Q: What does optB88-vdW//rev-vdW-DF2 give for the reaction Si3H8* → SiH3SiH2SiH2* + H* on Si-terminated NbSi2(10-12) precovered with 6.5 Br per nm² (1.53 nm² cell) (remark: the same calculation in rev-vdW-DF2 missed its lab check on clean surfaces' barriers; the surface itself rearranges; the layer rearranges into a higher form than its reference, and a lower one may exist; the barrier may be far too high, as the top wasn't joined to the reactant; getting through the layer probably has a higher barrier; no saddle, as the path falls straight to the products)?
A: The energy of the proposed path's top relative to the gas-phase reactant is 0.13 eV.

Task: estimate the rev-vdW-DF2 result for the reaction SiH2I2* → SiH2I* + I* on Si-terminated C54-TiSi2(111) precovered with 3.9 (Cp) per nm² (1.82 nm² surface supercell) (remark: this method missed its lab check on clean surfaces' barriers; the layer has a lower arrangement that the search missed; the barrier may be far too high, as the top wasn't joined to the reactant; any barrier to entering the layer is left out; no saddle, as the path falls straight to the products).
Answer: energy of the proposed path's top relative to the gas-phase reactant 0.31 eV

Task: estimate the rev-vdW-DF2 result for the dissociation of adsorbed SiH3CH3 into adsorbed SiH2CH3 and H on the Mo-covered, Si-terminated Mo3Si(110) surface (17.7 Mo nm⁻²) (1.35 nm² surface supercell) (remark: this method missed its lab check on clean surfaces' barriers; no saddle, as the path falls straight to the products; a reactant or product has no intact minimum; further bonds break past the saddle).
Answer: energy of the proposed path's top relative to the gas-phase reactant -1.25 eV

Q: What does r2SCAN+rVV10//rev-vdW-DF2 give for Al(CH3)2Cl(ads) → Al(CH3)Cl(ads) + CH3(ads) on the Al-terminated (110) surface of Al3Ti at a CH3CH(CH3)O precoverage of 3.6 nm⁻² (1.4 nm² surface supercell) (remark: the same calculation in rev-vdW-DF2 missed its lab check on clean surfaces' barriers; the layer rearranges into a higher form than its reference, and a lower one may exist; no saddle, and the path may rise further)?
A: The energy of the proposed path's top relative to the gas-phase reactant is -0.75 eV.

Task: estimate the rev-vdW-DF2 result for the reaction SiH3CH3* → SiH2CH3* + H* on Si-terminated TaSi2(10-12) precovered with 6.5 I per nm² (1.53 nm² cell) (remark: this method missed its lab check on clean surfaces' barriers; the barrier may be far too high, as the path may not begin at the reactant's lowest pose; the surface itself rearranges; the layer rearranges into a higher form than its reference, and a lower one may exist; the search may have missed a lower arrangement of the layer; the barrier may be far too high, as the top wasn't joined to the reactant; getting through the layer probably has a higher barrier; no saddle, as the path falls straight to the products).
Answer: energy of the proposed path's top relative to the gas-phase reactant 0.89 eV

Task: estimate the rev-vdW-DF2 result for the dissociation of adsorbed Co(CO)4 into adsorbed Co(CO)3 and CO on the Co/Si-terminated CoSi(100) surface bearing 5.1 CH3 per nm² (1.17 nm² surface supercell) (remark: this method missed its lab check on clean surfaces' barriers; the barrier may be too low, as DFT didn't follow the whole path; no saddle was found on the path).
Answer: energy of the proposed path's top relative to the gas-phase reactant -2.23 eV

Q: What does RPBE//rev-vdW-DF2 give for the decomposition of SiH2I2* to SiHI2* + H* over silicon-terminated tetragonal WSi2(112) with preadsorbed chlorine (8.0 atoms/nm²) (1.24 nm² surface supercell) (remark: the layer has a lower arrangement that the search missed; the surface itself rearranges; counts from the reactant's rearranged layer; the top may be too high, as its layer is in a higher form than the reactant's; may include a further rebuilding of the surface; no saddle was found on the path)?
A: The energy of the proposed path's top relative to the gas-phase reactant is 2.36 eV and the energy of the proposed path's top less that on the clean surface, both relative to the gas is 1.89 eV.

Q: What does RPBE//rev-vdW-DF2 give for the reaction Al(Me-amd)I2* → Al(Me-amd)I* + I* on Al-terminated NiAl(100) (Me-amd: N,N'-dimethylacetamidinate) (remark: close to its periodic image, so may depend on the cell's size; no saddle was found on the path)?
A: The energy of the proposed path's top relative to the gas-phase reactant is -1.26 eV.

Q: What does RPBE//rev-vdW-DF2 give for HI* dissociation into H* and I* on CH2CHCH2-covered Ir(111) (CH2CHCH2 coverage 2.9 nm⁻²) (1.03 nm² surface supercell) (remark: any barrier to entering the layer is left out; no saddle, as the path falls straight to the products)?
A: The energy of the proposed path's top relative to the gas-phase reactant is 0.27 eV.

Task: estimate the r2SCAN+rVV10//rev-vdW-DF2 result for the dissociation of adsorbed Si3H8 into adsorbed SiH3SiHSiH3 and H on Ni/Si-terminated NiSi(111) with 6.9 preadsorbed Cl atoms per nm² (1.16 nm² surface supercell) (remark: the same calculation in rev-vdW-DF2 missed its lab check on clean surfaces' barriers; no saddle was found on the path).
Answer: energy of the proposed path's top relative to the gas-phase reactant 0.30 eV

Task: estimate the r2SCAN+rVV10//rev-vdW-DF2 result for the surface reaction H2(ad) → 2 H(ad) on Mo(110) with coadsorbed N(CH3)2 (4.5 nm⁻²) (1.12 nm² surface supercell) (remark: the same calculation in rev-vdW-DF2 missed its lab check on clean surfaces' barriers; the layer rearranges into a higher form than its reference, and a lower one may exist; any barrier to entering the layer is left out; no saddle, as the path falls straight to the products; the top lies below the separated reactants or products).
Answer: energy of the proposed path's top relative to the gas-phase reactant -0.16 eV

Task: estimate the optB88-vdW//rev-vdW-DF2 result for the surface reaction Co(CO)4(a) → Co(CO)3(a) + CO(a) on Si-terminated CoSi2(111) with Co preadsorbed at 5.4 atoms nm⁻² (1.12 nm² surface supercell) (remark: the same calculation in rev-vdW-DF2 missed its lab check on clean surfaces' barriers; the program warned about an electronic state; no saddle, as the path falls straight to the products).
Answer: energy of the proposed path's top relative to the gas-phase reactant -3.26 eV

Task: estimate the optB88-vdW//rev-vdW-DF2 result for the reaction Ru(PhEt)(chd)* → Ru(PhEt)* + chd* on Ru(10-15) precovered with 5.9 CO per nm² (1.69 nm² cell, PhEt: ethylbenzene, chd: 1,3-cyclohexadiene) (remark: the same calculation in rev-vdW-DF2 missed its lab check on clean surfaces' barriers; the barrier may be far too high, as the path may not begin at the reactant's lowest pose; the barrier may be far too high, as the top wasn't joined to the reactant; no saddle, as the path falls straight to the products).
Answer: energy of the proposed path's top relative to the gas-phase reactant -3.69 eV

Task: estimate the optB88-vdW//rev-vdW-DF2 result for Al(CH3CH(CH2)CH3)I2* → AlI2* + CH3CH(CH2)CH3* on the Al-terminated D0_23-ZrAl3(110) surface (remark: the same calculation in rev-vdW-DF2 missed its lab check; no saddle, as the path falls straight to the products; a reactant or product has no intact minimum).
Answer: energy of the proposed path's top relative to the gas-phase reactant -2.06 eV

Q: What does optB88-vdW//rev-vdW-DF2 give for the reaction I2* → 2 I* on N-terminated ε-TaN(10-11) (remark: the same calculation in rev-vdW-DF2 missed its lab check; no saddle, as the path falls straight to the products; a reactant or product has no intact minimum)?
A: The energy of the proposed path's top relative to the gas-phase reactant is -1.13 eV.